At the r2SCAN+rVV10 level, Sr4Te3 (R-3m) shows a ρ of 4.24 g/cc and a crystal binding energy relative to isolated atoms of 3.87 eV/atom.
At the r2SCAN+rVV10 level, Ni2IrPt2AgAu (Cmmm) shows a ρ of 16.81 g/cc, a decomposition energy ΔE_d (compound minus competing phases) of 76 meV/atom, a crystal binding energy relative to isolated atoms of 5.25 eV/atom and a N(E_F) of 0.66 per eV per atom.
According to r2SCAN+rVV10, Bi16Te23 (R3m) has a ρ of 7.54 g/cc, a decomposition energy ΔE_d (compound minus competing phases) of 35 meV/atom and a crystal binding energy relative to isolated atoms of 2.75 eV/atom.
According to DFT (r2SCAN), Cs2ZnSi4 (Fddd) has a ρ of 2.99 g/cc, a decomposition energy ΔE_d (compound minus competing phases) of 47 meV/atom and a crystal binding energy relative to isolated atoms of 3.12 eV/atom.
According to DFT (r2SCAN), Ba5Sc2Nb14O23F2 (I4/mmm) has a ρ of 6.51 g/cc, a decomposition energy ΔE_d (compound minus competing phases) of 61 meV/atom, a crystal binding energy relative to isolated atoms of 6.60 eV/atom and a N(E_F) of 0.14 per eV per atom.
At the r2SCAN+rVV10 level, Li2SnF6 (P-31m) shows a ρ of 4.35 g/cc, a decomposition energy ΔE_d (compound minus competing phases) of -83 meV/atom and a crystal binding energy relative to isolated atoms of 4.34 eV/atom.
According to r2SCAN+rVV10, YBi2O4I (P4/mmm) has a ρ of 7.97 g/cc, a decomposition energy ΔE_d (compound minus competing phases) of -68 meV/atom and a crystal binding energy relative to isolated atoms of 4.94 eV/atom.
At the DFT (r2SCAN) level, Cd4ZnS5 (R3m) shows a ρ of 4.64 g/cc, a decomposition energy ΔE_d (compound minus competing phases) of 24 meV/atom and a crystal binding energy relative to isolated atoms of 2.86 eV/atom.
According to DFT (r2SCAN), La2WMoN6 (R3) has a ρ of 8.11 g/cc and a decomposition energy ΔE_d (compound minus competing phases) of 9 meV/atom.
According to r2SCAN+rVV10, Sn3O4 (P4_2/mbc) has a ρ of 6.06 g/cc and a crystal binding energy relative to isolated atoms of 4.74 eV/atom.
According to DFT (r2SCAN), Cu3Sc2AlO6 (P6_3/mcm) has a ρ of 4.75 g/cc, a decomposition energy ΔE_d (compound minus competing phases) of 39 meV/atom and a crystal binding energy relative to isolated atoms of 5.82 eV/atom.
At the DFT (r2SCAN) level, Ca15HgO16 (Im-3m) shows a ρ of 3.98 g/cc, a decomposition energy ΔE_d (compound minus competing phases) of 16 meV/atom and a crystal binding energy relative to isolated atoms of 5.45 eV/atom.
At the DFT (r2SCAN) level, La2HgPdO6 (P21/c) shows a ρ of 8.13 g/cc, a decomposition energy ΔE_d (compound minus competing phases) of 30 meV/atom and a crystal binding energy relative to isolated atoms of 5.05 eV/atom.
According to DFT (r2SCAN), SrBe4O5 (C2) has a ρ of 3.53 g/cc, a decomposition energy ΔE_d (compound minus competing phases) of 26 meV/atom and a crystal binding energy relative to isolated atoms of 6.08 eV/atom.
According to vdW-DF-cx, ScTe2 (P-3m1) has a ρ of 5.80 g/cc, a decomposition energy ΔE_d (compound minus competing phases) of 122 meV/atom and a N(E_F) of 0.63 per eV per atom.
At the r2SCAN+rVV10 level, ThSb3N (P2_1/m) shows a ρ of 7.58 g/cc, a decomposition energy ΔE_d (compound minus competing phases) of 63 meV/atom, a crystal binding energy relative to isolated atoms of 4.74 eV/atom and a N(E_F) of 0.19 per eV per atom.